Calculated properties

[r2SCAN+rVV10] ZrSnS2Te2 in P3m1, Ga substituting for Sn (next to 6 S), 1 in 8: substitution energy = 0.0 eV
[hybrid DFT (HSE06)] MgBi₂O₆ in P4₂/mnm, tetragonal, tantalum on the bismuth site (Ta(Bi)), 1 in 8 (remark: doubtful: it includes the strain energy of another functional's geometry): substitution energy = -7.7 eV
[DFT (r2SCAN)] RaBiO2I in Cmcm, Te substituting for I, 1 in 8: substitution energy = 2.4 eV
[DFT (PBEsol)] SrMnF₅ in C2/c, monoclinic, sulfur on the fluorine site (S(F)) (site 1 of 3), 1 in 20 (remark: not the ground state): substitution energy = 3.7 eV
[DFT (PBEsol)] ZrNbAlC in P6₃mc, hexagonal, tantalum on the niobium site (Ta(Nb)), 1 in 8: substitution energy = 0.0 eV
[r2SCAN-L] Zr₅P₂S₄ in R3̄m, rhombohedral, selenium on the phosphorus site (Se(P)), 1 in 6 (remark: doubtful: it includes the strain energy of another functional's geometry): substitution energy = 0.5 eV
[hybrid DFT (HSE06)] Ba2Mg3Al in R-3m, Pb substituting for Al, 1 in 4 (remark: doubtful: it includes the strain energy of another functional's geometry): substitution energy = -1.1 eV
[revTPSS] Al₄Zr₂C₅ in C2/m, monoclinic, molybdenum on the zirconium site (Mo(Zr)), 1 in 6 (remark: doubtful: it includes the strain energy of another functional's geometry): substitution energy = 2.3 eV
[PET-OMat-S (machine-learned potential)] Nb₂Pd in Fmmm, orthorhombic, titanium on the niobium site (Ti(Nb)), 1 in 18: substitution energy = -0.2 eV
[DFT (PBEsol)] La₂AgAl₇ in P4mm, tetragonal, lead on the aluminum site (Pb(Al)) (site 4 of 5), 1 in 28: substitution energy = 1.0 eV
[mBEEF] AgTl₂I₃ in R3̄, rhombohedral, bromine on the iodine site (Br(I)) (1-fold site), 1 in 18 (remark: doubtful: it includes the strain energy of another functional's geometry): substitution energy = -0.3 eV
[DFT (r2SCAN)] BaCu₂Si in R3̄m, rhombohedral, nickel on the copper site (Ni(Cu)), 1 in 16: substitution energy = -0.3 eV
[TM] pinchite (Hg₅O₄Cl₂), nitrogen on the oxygen site (N(O)), 1 in 16 (remark: doubtful: it includes the strain energy of another functional's geometry): substitution energy = 3.5 eV
[BLYP] Ba₃Ag₂ in R3̄, rhombohedral, lanthanum on the barium site (La(Ba)) (14-fold site), 1 in 18 (remark: doubtful: it includes the strain energy of another functional's geometry): substitution energy = 0.5 eV
[DFT (PBEsol)] cubic Fe₃O₄, zirconium on the iron site (Zr(Fe)) (4-fold site), 1 in 12: substitution energy = -2.5 eV
[DFT (PBEsol)] Ti₁₀Ge₇ in P3̄1m, trigonal, manganese on the titanium site (Mn(Ti)) (site 2 of 3), 1 in 20: substitution energy = 1.1 eV
[DFT (PBEsol)] Pd₂InGa in P6₃/mmc, hexagonal, tin on the indium site (Sn(In)), 1 in 8: substitution energy = -0.2 eV
[hybrid DFT (HSE06)] MgBi4O8 in P1, As substituting for Bi (site 3 of 4), 1 in 8: substitution energy = -3.3 eV
[hybrid DFT (HSE06)] PtPdTe₂Se₂ in Pc, monoclinic, bromine on the tellurium site (Br(Te)) (next to 1 Pd, 2 Pt and 1 Se), 1 in 8 (remark: doubtful: it includes the strain energy of another functional's geometry): substitution energy = 0.3 eV
[PET-OMat-S (machine-learned potential)] CrAl₅ in C2/c, monoclinic, gallium on the aluminum site (Ga(Al)) (next to 9 Al and 3 Cr), 1 in 30: substitution energy = 0.3 eV
[vdW-DF3-opt2] ScRhGe in Pnma, orthorhombic, titanium on the scandium site (Ti(Sc)), 1 in 8 (remark: doubtful: it includes the strain energy of another functional's geometry): substitution energy = 0.8 eV
[r2SCAN+D3(BJ)] In₂Se₅ in P1, triclinic, bismuth on the selenium site (Bi(Se)) (site 4 of 5), 1 in 20: substitution energy = 0.8 eV
[DFT (r2SCAN)] Ba2ScRuO6 in Fm-3m, Rb substituting for Ba, 1 in 6 (remark: not the ground state; doubtful: it includes the strain energy of another functional's geometry): substitution energy = 4.4 eV
[PET-MAD-S 1.6 (machine-learned potential)] La₅Ag₂Sn in I4/mcm, tetragonal, yttrium on the lanthanum site (Y(La)) (12-fold site), 1 in 20: substitution energy = 0.1 eV